* Sr3HfSn2O9 (P4/mmm): DFT-PBE volume 14.0 Å³ per atom